Simulation summary

HSE06 ΔSCF on r²SCAN+rVV10 geometries predicts that a Hf atom (in Cl3Hf; bonded to 3 Cl, and to 3 O of the surface) of the adsorbed product of the step O-H* + HfCl4 → O-HfCl3* + HCl on α-quartz SiO2(10-10) with 7.6 vicinal silanols per nm² (areal coverage of 0.76 per square nanometer) (remark: not checked against measurements; the product may have lower forms; less sure for a transition metal in a compound) has an EB(Hf 4f7/2) − EB(Hf 4f7/2 of Hf bonded to 4 Cl in gas-phase HfCl4) of -1.01 eV. HSE06 ΔSCF on r²SCAN+rVV10 geometries predicts that a surface Hf atom (bonded to 6 O, and to I of the adsorbate; 3.1 Å below the adsorbate-free surface's top heavy atom) beside intact adsorbed HfI4 on amorphous HfO2 with a surface OH density of 6.7 nm⁻² (areal coverage of 0.84 per square nanometer) (remark: its lab check passed, but had no case like this; one small patch, and a learned potential made the glass; less sure for a transition metal in a compound) has an EB(Hf 4f7/2) − EB(substrate Hf 4f7/2) of 0.44 eV.